Calculated properties

r2SCAN predicts that cesium on the potassium site in hexagonal KSrSb [P63/mmc] (1 in 16) has a substitution energy E_sub of 0.37 eV.

PET-OMAD-S (machine-learned potential) gives hexagonal SrNiO3 [P63/mmc] a highest zone-center phonon frequency of the computed cell of 664.4 cm^-1.

r2SCAN gives Pb substituting for Sn in ZnSnBi2 [I-42d] (1 in 8) a lattice parameter along the a axis of 6.518 Å, a cell length c of 13.14 Å, an average bond length at the dopant site (4 nearest neighbors) of 3.002 Å and a change in average atomic volume of 0.502 %.

PBEsol gives chromium on the manganese site (next to 2 Fe, 8 Mn and 2 Pt) in tetragonal Mn6FePt [P4/mmm] (1 in 24) (remark: doubtful: the cells may be in different spin or electronic states, so their differences needn't come from the stated change) an electronic DOS in a window of about ±0.4 eV centered on the Fermi energy of 1.020 states/eV per atom, a spin polarization P close to the Fermi level of -1.94 %, a total spin moment ms of the cell of 7.41 μB and a maximum site-projected spin moment of 2.199 μB.

SevenNet-l3i5 (machine-learned potential) gives As substituting for Mn in B2 NiMn [Pm-3m] (1 in 16) a substitution energy E_sub of 0.00 eV.

r2SCAN+D3(BJ) gives a sheet of LuSbI6 [C2] (2 layers) a valence band maximum below the vacuum level of 6.35 eV.

HSE06 predicts that a (101) slab of tetragonal MnAl [P4/mmm] (12.8 Å film) (remark: doubtful: it includes the strain energy of another functional's geometry) has a surface formation energy of 1.22 J/m^2.

HISS+SOC predicts that cubic Cs2SiH6 [Fm-3m] has a calculated band gap Eg of 3.85 eV.

BLYP gives a neutral vacant rhodium site in tetragonal Mg2TiRh4In [P4/mmm] (32-atom cell, from the pure elements) (remark: doubtful: it includes the strain energy of another functional's geometry) a formation energy of 1.29 eV.

PBEsol gives lead on the aluminum site (site 2 of 3) in rhombohedral Al3B2P5 [R3m] (1 in 9) a substitution energy E_sub of 2.98 eV.

r2SCAN predicts that a (11-20) slab of hexagonal ScAuIn [P-6m2] (4.7 Å film) has a calculated band gap Eg of 0.00 eV.

vdW-DF3-opt2 predicts that phosphorus on the germanium site (next to 4 Si) in monoclinic Sn2Si5C4Ge3 [Cm] (11.1% P) has an electronic DOS in a window of about ±0.4 eV centered on the Fermi energy of 0.196 states/eV per atom.